Calculated properties

compound, space group, system, functional, remark, result
gaseous CClBr, -, name: bromochloromethylene, ωB97M-V//ωB97X-D3(BJ), not checked against measurements, vertical electron affinity EA_v 1.34 eV; AEA 1.71 eV; VDE of the anion 2.08 eV
amorphous-phase Ga2O3, -, "O atom (bonded to 3 Ga; 3.73 Å from the defect) at interstitial H (charge +1; as a hydroxyl; nearest metals Ga at 2.4 Å, Ga at 2.4 Å, Ga at 2.7 Å, Ga at 2.7 Å and Ga at 2.7 Å)", DFT (r2SCAN), "not checked against measurements; a learned potential made the glass; without the cell's charged background, about 0.2 eV higher per unit of positive charge; with the core hole its sign may differ", initial-state O 1s core-level binding energy shift relative to the O average in the defect-free film -0.08 eV; initial-state O 1s core-level shift (CLS) from the same atom's binding energy in the pristine structure 0.36 eV
amorphous InGaZnO4, -, "Ga atom (bonded to 4 O; 2.48 Å from the defect) at interstitial H (charge -1; as a hydroxyl; nearest metals Zn at 2.4 Å, Ga at 2.5 Å, Ga at 2.5 Å, In at 2.7 Å and Zn at 3.2 Å)", LAK on r2SCAN geometries, "such values missed their lab check; a learned potential made the glass; metals trap two of the electrons, and in HSE06 such forms are almost never as stable as charge +1; includes a lasting rearrangement of the glass", ⁷¹Ga C_Q 26.2 MHz
GeSi3, P-4m2, "Be on Ge's site, an ordered alloy", DD-RSH-CAM, may be too deep; this method missed its lab check, double acceptor level (-1/-2) above Ev 0.58 eV; double acceptor level (-1/-2) below Ec 0.32 eV
Si–O bond cleavage in SiF3-OSiH3 (a cluster model of SiO2) by H2SO4 in aqueous solution, -, "with 3 extra water molecules treated explicitly, 1 mol L⁻¹ preassembled etchant, via an associative pathway", r2SCAN-D4/SMD//B3LYP-D4, this method missed its lab check, "complexation free energy at 25 °C (reactant complex minus separated reactants) 33.2 kJ mol⁻¹; relative free energy ΔG of the adduct IM1 at 25 °C (separated reactants taken as zero) 39.3 kJ mol⁻¹; ΔG of the second intermediate vs. separated reactants (adduct, 25 °C) 58.2 kJ mol⁻¹; TS3 free energy vs. free reactants (Si-O bond rupture, 25 °C) 62.9 kJ mol⁻¹; ΔG of the product complex vs. separated reactants (25 °C) 51.4 kJ mol⁻¹"
reaction Ru(C6H6)(tmm)* + O* → Ru(C6H6)* + CH2C(CH2)CH2O* on Ru(0001), -, tmm: trimethylenemethane, optB88-vdW//rev-vdW-DF2, this method puts whole depositions too far uphill, reaction energy at infinite separation of the adsorbed species -1.51 eV
amorphous SiCN:H dielectric whose H atomic fraction is 39% (represented by Si36N22C28H54), -, "reaction Si-CH3 + HCl → Si-Cl + CH4 of one molecule with one Si-CH3 bond, single typical site, bond length 1.87 Å, first shell of target Si: 4 C, of leaving C: 3 H and 1 Si, angles to the bond at C: 111°, 111°, 112°", PBE0-D3(BJ) on r2SCAN+rVV10 geometries, the glass is a bond-switching model; a higher saddle may lie on the way, calculated supercell bandgap at the Γ point in the transition state 5.37 eV
zinc-blende GaP, F-43m, "Si_Ga defect, under the most favourable growth conditions for the dopant, Δμ_Si = -0.25 eV and Δμ_Ga = -0.94 eV relative to the elemental phases", r2SCAN with HSE06 band edges, not checked against measurements, charge-state +1 formation energy (EF at the VB maximum) -0.82 eV; charge-state -1 formation energy (EF at the VB maximum) 3.67 eV; midgap formation energy 0.31 eV
CH2CH* dissociation to CH2C* + H* at the (111) surface of platinum, -, -, harmonic transition-state theory on rev-vdW-DF2, this method missed its lab check on barriers, log10 k_fwd (s⁻¹) at 200 °C 9.0; log10 k_fwd (s⁻¹) at 300 °C 9.7; log10 k_fwd (s⁻¹) at 400 °C 10.3; log10 of the reverse reaction rate per site in s⁻¹ at unit coverages and 300 °C 6.4
dissociation of adsorbed CH3C(CH)C(CH2)CH2 into CH3C(C)C(CH2)CH2* and H* on Al-terminated RuAl(100), -, -, rev-vdW-DF2, not checked against measurements, reaction energy at infinite separation of the adsorbed species 0.90 eV
otherwise H-terminated 4H-SiC(11-20), -, "reaction BH2* → BH* + H* (decomposition of an adsorbed fragment; the group's H moves to a surface C atom that is bonded to its site) at two bonded surface atoms (Si-BH2 and bare C), surface cell area 1.07 nm²", ωB97M-V//r2SCAN+rVV10 with a CCSD(T) cluster correction, r2SCAN+rVV10 missed its lab check on barriers; other bonds change too; the surface rearranged as it relaxed, forward barrier from the beginning of the reaction path 2.12 eV; barrier for the reverse reaction 1.25 eV
wurtzite BeO, -, "V_Be defect, energetically preferred configuration in each charge state", DFT (r2SCAN), not checked against measurements, "relaxation volume for q = -2, EF at the VBM 5.1 Å³; trace of the relaxation volume tensor for q = -2, EF at the CBM -10.7 Å³; rate of change of the formation energy with equibiaxial tensile strain in (001), charge -2, Fermi level at the top of the valence band -245 meV/%; strain sensitivity of the charged-state formation energy at the VBM, q = -2, uniaxial tensile stress along [100], signed per unit tensile strain -92 meV/%"
the aqueous cleavage of the Si-N bond of Si(NH2)2F-NHSiH3 (a cluster model of silicon nitride) by water, -, "6 further explicit waters, in pure water, associative path", r2SCAN-D4/SMD//B3LYP-D4, this method missed its lab check, ΔG(separated reactants → adduct Int4) at 25 °C 3.9 kJ mol⁻¹; Gibbs free energy of the fifth intermediate (adduct) relative to the separated reactants at 25 °C -5.9 kJ mol⁻¹; Gibbs free energy of TS6 (Si-N bond cleavage) relative to the separated reactants at 25 °C 2.6 kJ mol⁻¹; ΔG of the product complex vs. separated reactants (25 °C) -64.2 kJ mol⁻¹
CsCl-type IrAl(110)–rock-salt TiN(111)–CsCl-type IrAl(110) trilayer with 7 atomic planes of Ti-terminated TiN, -, "layers given from bottom to top, coincidence supercell of 6:10:6 surface cells, strain ≤ 1.3%, close-packed directions rotated by 19° then 19° from one crystal to the next", r2SCAN + Landauer transport, this method missed its lab check on sharp joins of pure metals; an idealized interface, ASR (area-specific resistance) 10.3 fΩ m²; electron reflection coefficient R (mean) 75.8 %; areal Landauer conductance 0.07329 ×10¹⁵ S/m²
bare bixbyite In2O3(111), -, "Hf atom (in Cl3Hf; bonded to 3 Cl, and to 2 O of the surface) of the adsorbed product of the step HfCl4 → HfCl3* + Cl*, coverage 0.56 per nm²", HSE06 ΔSCF on r2SCAN+rVV10 geometries, "its lab check passed, but had no case like this; its calibration, in a metal, may not carry over; the product may have lower forms; less sure for a transition metal in a compound", "EB(Hf 4f7/2) (adsorbate-free surface E_vac = 0, calibrated to one experimental line) 21.61 eV"
gaseous Hf(MeCp)Me⁻, -, "doublet, anion of: methyl(methylcyclopentadienyl)hafnium", PBE0-D3(BJ)//ωB97X-D3(BJ), -, electronic energy difference E(quartet) − E(doublet) 0.30 eV
H-terminated Si(110) (one H per top-layer Si atom), -, "reaction Si-H* + PH3 → Si-PH2* + H2, 1.25 nm² surface unit cell, gas-phase pressure of 10 Pa", transition-state theory on ωB97M-V//r2SCAN+rVV10, r2SCAN+rVV10 missed its lab check on sticking probabilities; with estimated vibrations, "log₁₀ of the net reaction rate per surface site (s⁻¹) at 150 °C, side reactions ignored -26.2; log₁₀ of the net reaction rate per surface site (s⁻¹) at 250 °C, side reactions ignored -20.9; log₁₀ of the net reaction rate per surface site (s⁻¹) at 350 °C, side reactions ignored -17.2; log₁₀ of the net reaction rate per surface site (s⁻¹) at 450 °C, side reactions ignored -14.5"
amorphous indium gallium oxide (In:Ga = 3:1 in atomic ratio) with interstitial oxygen, -, "peroxide when q = 0, with d(O–In) = 2.20, 2.24 Å for one O, d(O–Ga) = 1.89 Å and d(O–In) = 2.14 Å for the other, εF at the CBM, O-rich limit (½O2 reference)", HISS, "a learned potential made the glass; not checked against measurements, and a related check on crystals missed; a single hole may be bound too weakly; one site in one model", energy of formation for charge state -1 -0.20 eV
vitreous Al2O3, -, "reaction Al-O + H2 → Al-H + H-O of one molecule with one Al-O bond, single reaction site picked for a low TS: breaking bond 1.72 Å, first shell of attacked Al 4 O, first shell of leaving O 3 Al, angles to the bond at leaving atom 127° and 148°", transition-state theory on r2SCAN+rVV10, not checked against measurements; a learned potential made the glass; other bonds change too; the attacked bond doesn't fully break; a higher saddle may lie on the way; no tunnelling or back reaction, "log10 of the pre-exponential factor in s⁻¹ at 25 °C, including the zero-point contribution 12.8; log10 of the pre-exponential factor in s⁻¹ at 400 °C, including the zero-point contribution 12.4; log10 of the pre-exponential factor in s⁻¹ at 900 °C, including the zero-point contribution 12.2"
"thermal-mode ALD of NbSi2, step 1 NbBr5, step 2 SiHCl3, step 3 H2, on the Si-terminated NbSi2(10-12) growth surface", -, "doses: 10 Pa for 2 s then 100 Pa for 10 s then 100 Pa for 10 s, with 5 s purges", a mean-field microkinetic model on r2SCAN+rVV10//rev-vdW-DF2 (worse than guessing on published processes), "this model missed its lab check; some by-products' volatility is assumed; saturation is unsure, as dense layers rebuild the surface; etching; that may be false, as this functional puts deposition too far uphill", net growth per cycle of niobium at a deposition temperature of 200 °C -0.30 atoms/nm²; net growth per cycle of silicon at a deposition temperature of 200 °C -0.61 atoms/nm²
aqueous cleavage of the Si-O bond of SiF3-OSO2OH (a cluster model of SiO2 in sulfuric acid) by HF, -, "3 additional explicit water molecules, 1 M etchant, associative mechanism", LC-ωPBE-D3(BJ)/SMD//B3LYP-D4, this method missed its lab check, complexation free energy at 25 °C (reactant complex minus separated reactants) -38.5 kJ mol⁻¹; free energy of activation from the separated reactants to the first transition state at 25 °C (Si–F bond formation with 2 hydrogen transfers) -18.0 kJ mol⁻¹; Gibbs free energy of the intermediate (adduct) relative to the separated reactants at 25 °C -57.8 kJ mol⁻¹; ΔG of the product complex vs. separated reactants (25 °C) -56.5 kJ mol⁻¹
a-InGaZnO (In:Ga:Zn = 1:3:6), -, "Ga atom (neighbours O at 1.85, 1.86 and 1.90 Å; nearest metal Zn at 3.08 Å; 2.06 Å from the defect) with the most spin in its sphere at an O vacancy (charge +1; the missing O was bonded to 1 In, 1 Ga and 1 Zn; nearest metals Ga at 2.1 Å, In at 2.1 Å, Zn at 2.5 Å, Zn at 3.2 Å and Ga at 3.4 Å)", HSE06 on r2SCAN geometries, a learned potential made the glass; this form is never the stable one in HSE06, s-channel spin population in the atom's projector augmented-wave sphere 0.132 electrons; p-orbital spin population in the atom's PAW sphere 0.108 electrons; d spin density integrated over the atom's PAW sphere 0.004 electrons
the reaction SiClCH3* → SiCH3* + Cl* on Si-terminated C54-TiSi2(111), -, -, rev-vdW-DF2, -, "r(Si···Cl) of the scissile bond in the transition structure 2.95 Å; magnitude of the imaginary frequency at the transition state in the rigid-slab approximation 76 1/cm; net atomic Bader charges summed over the adsorbate in the transition state -0.58 e; ZPE correction to Ea,fwd -0.03 eV"
amorphous In-Ga-Zn oxide (In:Ga:Zn = 5:1:6), -, "Ga atom (neighbours O at 1.83, 1.86 and 1.88 Å; H at 1.57 Å; nearest metal In at 3.05 Å; 1.57 Å from the defect) at an O vacancy holding one H (charge -1; as H on metal; the missing O was bonded to 1 In, 1 Ga and 1 Zn; nearest metals In at 1.7 Å, In at 2.0 Å, In at 2.3 Å, Zn at 2.3 Å and Zn at 3.7 Å)", HSE06 on r2SCAN geometries, "such values missed their lab check; a learned potential made the glass; the structure isn't a minimum in HSE06; metals trap two of the electrons, and in HSE06 such forms are almost never as stable as charge +1", ⁷¹Ga C_Q -17.9 MHz; asymmetry parameter of the nuclear quadrupole interaction 0.53